Simulation summary

Q: What does r²SCAN give for YAgAuIn in F-43m?
A: The density of states at the Fermi level with spin-orbit coupling is 0.35 per eV per atom.

Q: What does r²SCAN give for Y₆SbAs₃P₂ in #12?
A: The density of states at the Fermi level with spin-orbit coupling is 0.09 per eV per atom.

Q: What does r²SCAN give for La₂Ir₃Al₉ intermetallic in #15?
A: The density of states at the Fermi level with spin-orbit coupling is 0.35 per eV per atom and the spin-orbit-corrected cohesive energy E_coh is 5.11 eV per atom.

Q: What does r²SCAN give for Ta₂V₃Mo₄ intermetallic in #12?
A: The density of states at the Fermi level with spin-orbit coupling is 0.87 per eV per atom.

Q: What does r²SCAN give for PdAu₁₄Ga intermetallic in #38?
A: The density of states at the Fermi level with spin-orbit coupling is 0.31 per eV per atom.

Task: estimate the r2SCAN+rVV10 result for BaPtSb in P-6m2.
Answer: density of states at the Fermi level with spin-orbit coupling 0.68 per eV per atom

Task: estimate the r²SCAN result for praseodymium osmium germanide (Pr₃Os₄Ge₁₃) in #223.
Answer: density of states at the Fermi level with spin-orbit coupling 0.49 per eV per atom

Q: What does r²SCAN give for Sc₂IrAl intermetallic in #123?
A: The density of states at the Fermi level with spin-orbit coupling is 0.53 per eV per atom and the spin-orbit-corrected cohesive energy E_coh is 5.29 eV per atom.